Task: estimate the transition-state theory on r2SCAN+rVV10 result for the reaction Si-O + NH3 → Si-NH2 + H-O of one molecule with one Si-O bond in amorphous ZrSiO4 (at one 1.67 Å bond picked for a low transition state, with the attacked Si bonded to 4 O, and the leaving O to 1 Si and 2 Zr at angles of 98° and 105° to the bond) (remark: not checked against measurements; a learned potential made the glass; other bonds change too; may be several orders of magnitude too high; the search is unsure in glasses with a metal; a higher saddle may lie on the way; no tunnelling or back reaction).
Answer: log10 per-bond rate (s⁻¹, equilibrated with 1 bar of gas, 25 °C) -4.3

Task: estimate the transition-state theory on r2SCAN+rVV10 result for the reaction Si-O + H2O → Si-OH + H-O of one molecule with one Si-O bond in amorphous phase of TiSi₂O₆ (at one 1.61 Å bond picked as typical, with the attacked Si bonded to 4 O, and the leaving O to 1 Si and 1 Ti at an angle of 139° to the bond) (remark: not checked against measurements; a learned potential made the glass; other bonds change too; the search is unsure in glasses with a metal; the attacked bond doesn't fully break; a higher saddle may lie on the way; counted from a lower form of the glass; no tunnelling or back reaction).
Answer: log10 per-bond rate (s⁻¹, equilibrated with 1 bar of gas, 400 °C) -2.0 and log10 per-bond rate (s⁻¹, equilibrated with 1 bar of gas, 900 °C) 1.0

Task: estimate the transition-state theory on r2SCAN+rVV10 result for the reaction Zr-O + NH3 → Zr-NH2 + H-O of one molecule with one Zr-O bond in amorphous Zr2Al2O7 (at one 2.17 Å bond picked as typical, with the attacked Zr bonded to 8 O, and the leaving O to 1 Al and 2 Zr at angles of 97° and 112° to the bond) (remark: not checked against measurements; a learned potential made the glass; other bonds change too; the search is unsure in glasses with a metal; the attacked bond doesn't fully break; no tunnelling or back reaction).
Answer: log10 per-bond rate (s⁻¹, equilibrated with 1 bar of gas, 400 °C) -23.7 and log10 per-bond rate (s⁻¹, equilibrated with 1 bar of gas, 900 °C) -11.6

Q: What does transition-state theory on r2SCAN+rVV10 give for the reaction Si-O + HF → Si-F + H-O of one molecule with one Si-O bond in amorphous phase of Y₂Si₂O₇ (at one 1.57 Å bond picked for a low transition state, with the attacked Si bonded to 4 O, and the leaving O to 1 Si and 2 Y at angles of 125° and 140° to the bond) (remark: not checked against measurements; a learned potential made the glass; other bonds change too; the search is unsure in glasses with a metal; the highest of 2 saddles; the attacked bond doesn't fully break; no tunnelling or back reaction)?
A: The log10 per-bond rate (s⁻¹, equilibrated with 1 bar of gas, 400 °C) is 5.4 and the log10 per-bond rate (s⁻¹, equilibrated with 1 bar of gas, 900 °C) is 5.4.

Task: estimate the transition-state theory on r2SCAN+rVV10 result for the reaction Hf-O + NH3 → Hf-NH2 + H-O of one molecule with one Hf-O bond in amorphous phase of HfAl₂O₅ (at one 1.96 Å bond picked for a low product, with the attacked Hf bonded to 6 O, and the leaving O to 2 Hf at an angle of 139° to the bond) (remark: not checked against measurements; a learned potential made the glass; other bonds change too; the search is unsure in glasses with a metal; leaves out any barrier to the bond's final parting; no tunnelling or back reaction).
Answer: log10 per-bond rate (s⁻¹, equilibrated with 1 bar of gas, 400 °C) -9.8 and log10 per-bond rate (s⁻¹, equilibrated with 1 bar of gas, 900 °C) -3.7